First-principles data

4H-SiC, magnesium-on-silicon substitution neighboring a titanium-on-silicon substitution, 4H, q = -1, S = 1/2, Si(k)–Si(k) sites, approx. C1 symmetry | PBEsol on HSE06 geometries | net spin on all the C atoms 0.85 electrons | net spin on all the Mg atoms 0.04 electrons | net spin on all the Si atoms 0.07 electrons | net spin on all the Ti atoms 0.04 electrons